amorphous Ga-Zn-O with Ga:Zn = 5:1, O atom (bonded to 3 Ga; 3.08 Å from the defect) at an O vacancy (charge 0; the missing O was bonded to 3 Ga; nearest metals Ga at 1.2 Å, Ga at 1.7 Å, Ga at 2.6 Å, Ga at 3.1 Å and Ga at 3.1 Å) by r²SCAN (remark: such values missed their lab check; a learned potential made the glass; includes a lasting rearrangement of the glass) -> ¹⁷O NMR quadrupolar coupling parameter C_Q 5.81 MHz, asymmetry parameter η of the electric field gradient tensor 0.36
amorphous Ga-Zn-O with Ga:Zn = 2:1, O atom (bonded to 2 Ga and 1 Zn; 3.85 Å from the defect) (the lower in coupling of 2 such) at interstitial H (charge +1; as a hydroxyl; nearest metals Zn at 2.4 Å, Zn at 2.5 Å, Ga at 2.6 Å, Zn at 2.7 Å and Ga at 3.0 Å) by LAK on r²SCAN geometries (remark: such values missed their lab check; a learned potential made the glass; includes a lasting rearrangement of the glass; the sign means little, as η is near 1) -> ¹⁷O NMR quadrupolar coupling parameter C_Q -2.71 MHz
amorphous Ga2O3, O atom (bonded to 3 Ga; 3.39 Å from the defect) at an O vacancy with one H 2.4 Å away (charge -1; as H on metal; the missing O was bonded to 4 Ga; the metals nearest to the vacant site are Ga at 1.2 Å, Ga at 1.5 Å, Ga at 3.2 Å, Ga at 3.4 Å and Ga at 3.4 Å) by LAK on r²SCAN geometries (remark: such values missed their lab check; a learned potential made the glass; metals trap two of the electrons) -> ¹⁷O NMR quadrupolar coupling parameter C_Q 4.45 MHz
amorphous In-Ga-O with In:Ga = 2:1, O atom (bonded to 2 In and 1 Ga; 3.58 Å from the defect) at an O vacancy (charge +2; the missing O was bonded to 2 In and 1 Ga; nearest metals Ga at 2.0 Å, In at 2.3 Å, In at 2.6 Å, Ga at 2.9 Å and Ga at 3.7 Å) by LAK on r²SCAN geometries (remark: such values missed their lab check; a learned potential made the glass) -> ¹⁷O NMR quadrupolar coupling parameter C_Q 3.65 MHz
amorphous In-Ga-O with In:Ga = 1:5, O atom (bonded to 3 Ga at 1.87 to 1.92 Å), no defects, quench #6 by r²SCAN (remark: such values missed their lab check; a learned potential made the glass) -> ¹⁷O NMR quadrupolar coupling parameter C_Q 4.82 MHz, asymmetry parameter η of the electric field gradient tensor 0.15
a-In–Ga–Zn–O with cation ratio In:Ga:Zn = 1:4:1, O atom (bonded to 1 In, 2 Ga and 1 Zn at 1.90 to 2.39 Å), no defects, quench #8 by HSE06 on r²SCAN geometries (remark: such values missed their lab check; a learned potential made the glass) -> ¹⁷O NMR quadrupolar coupling parameter C_Q -3.90 MHz
amorphous In-Zn-O with In:Zn = 2:1, O atom (bonded to 3 In and 1 Zn; 3.62 Å from the defect) at an O vacancy holding one H (charge +1; as H on metal; the missing O was bonded to 1 In and 2 Zn; nearest metals Zn at 1.9 Å, In at 1.9 Å, Zn at 2.4 Å, In at 3.4 Å and In at 3.5 Å) by HSE06 on r²SCAN geometries (remark: such values missed their lab check; a learned potential made the glass; the sign means little, as η is near 1) -> ¹⁷O NMR quadrupolar coupling parameter C_Q 1.09 MHz
amorphous In-Ga-Zn oxide (In:Ga:Zn = 4:1:1), O atom (bonded to 3 In; 3.67 Å from the defect) at interstitial H (charge -1; as a hydroxyl; nearest metals In at 2.6 Å, In at 2.7 Å, In at 2.7 Å, In at 2.7 Å and In at 2.7 Å) by r²SCAN (remark: such values missed their lab check; a learned potential made the glass; the structure isn't a minimum in HSE06; it may ionize in a larger cell; metals trap two of the electrons, and in HSE06 such forms are almost never as stable as charge +1) -> ¹⁷O NMR quadrupolar coupling parameter C_Q 3.50 MHz, asymmetry parameter η of the electric field gradient tensor 0.71
a-In–Ga–Zn–O with cation ratio In:Ga:Zn = 2:1:3, O atom (bonded to 4 Zn; 2.43 Å from the defect) at an O vacancy holding two H (charge 0; as two H on metals; the missing O was bonded to 2 In and 2 Zn; nearest metals In at 2.2 Å, In at 2.2 Å, Zn at 2.4 Å, Zn at 3.1 Å and Zn at 3.1 Å) by LAK on r²SCAN geometries (remark: such values missed their lab check; a learned potential made the glass) -> ¹⁷O NMR quadrupolar coupling parameter C_Q 2.71 MHz
a-In–Ga–Zn–O with cation ratio In:Ga:Zn = 2:1:2, O atom (bonded to 1 In and 2 Zn; 3.78 Å from the defect) at an O vacancy with one H 3.5 Å away (charge -1; as H on metal; the missing O was bonded to 2 In and 1 Zn; the metals nearest to the vacant site are In at 1.6 Å, Zn at 1.7 Å, Zn at 1.8 Å, In at 3.6 Å and Zn at 4.0 Å) by HSE06 on r²SCAN geometries (remark: such values missed their lab check; a learned potential made the glass; metals trap two of the electrons, and in HSE06 such forms are almost never as stable as charge +1) -> ¹⁷O NMR quadrupolar coupling parameter C_Q 5.08 MHz
amorphous Ga-Zn-O with Ga:Zn = 1:1, O atom (bonded to 1 Ga and 3 Zn at 1.89 to 2.10 Å), no defects, quench #6 by HSE06 on r²SCAN geometries (remark: such values missed their lab check; a learned potential made the glass; the sign means little, as η is near 1) -> ¹⁷O NMR quadrupolar coupling parameter C_Q -3.54 MHz
a-In–Ga–Zn–O with cation ratio In:Ga:Zn = 5:1:3, O atom (bonded to 1 In, 1 Ga and 1 Zn at 1.83 to 2.13 Å), no defects, quench #5 by HSE06 on r²SCAN geometries (remark: such values missed their lab check; a learned potential made the glass) -> ¹⁷O NMR quadrupolar coupling parameter C_Q 4.56 MHz
a-In–Ga–Zn–O with cation ratio In:Ga:Zn = 1:3:2, O atom (bonded to 1 Ga and 3 Zn; 2.69 Å from the defect) at interstitial H (charge -1; as a hydroxyl; nearest metals Ga at 2.5 Å, Zn at 2.5 Å, Zn at 2.6 Å, Ga at 2.7 Å and In at 2.9 Å) by LAK on r²SCAN geometries (remark: such values missed their lab check; a learned potential made the glass; metals trap two of the electrons, and in HSE06 such forms are almost never as stable as charge +1; includes a lasting rearrangement of the glass) -> ¹⁷O NMR quadrupolar coupling parameter C_Q 2.79 MHz
amorphous In-Ga-Zn oxide (In:Ga:Zn = 3:2:1), O atom (bonded to 1 In and 2 Ga; 2.98 Å from the defect) at interstitial H (charge -1; as a hydroxyl; nearest metals Ga at 2.6 Å, In at 2.7 Å, In at 2.8 Å, In at 3.0 Å and In at 3.4 Å) by r²SCAN (remark: such values missed their lab check; a learned potential made the glass; it may ionize in a larger cell; metals trap two of the electrons, and in HSE06 such forms are almost never as stable as charge +1; the sign means little, as η is near 1) -> ¹⁷O NMR quadrupolar coupling parameter C_Q 3.96 MHz, asymmetry parameter η of the electric field gradient tensor 0.99
amorphous In-Ga-Zn oxide (In:Ga:Zn = 2:3:1), O atom (bonded to 2 In and 1 Ga; 2.85 Å from the defect) at interstitial H (charge -1; as H on metal; nearest metals Ga at 1.7 Å, Zn at 1.7 Å, Ga at 2.5 Å, In at 3.5 Å and In at 3.6 Å) by HSE06 on r²SCAN geometries (remark: such values missed their lab check; a learned potential made the glass; usually not the lowest form at this charge; includes a lasting rearrangement of the glass) -> ¹⁷O NMR quadrupolar coupling parameter C_Q 5.52 MHz
amorphous In-Ga-O with In:Ga = 1:1, O atom (bonded to 2 In and 1 Ga; 2.47 Å from the defect) at an O vacancy (charge 0; the missing O was bonded to 3 Ga; nearest metals Ga at 1.5 Å, Ga at 1.6 Å, Ga at 2.4 Å, In at 3.4 Å and Ga at 3.4 Å) by LAK on r²SCAN geometries (remark: such values missed their lab check; a learned potential made the glass; the sign means little, as η is near 1) -> ¹⁷O NMR quadrupolar coupling parameter C_Q 3.41 MHz